| crystal | space group | theory | bulk modulus [GPa] |
|---|---|---|---|
| MoInO4 | Cmmm, no. 65 | PET-OMat-S (machine-learned potential) | 176 |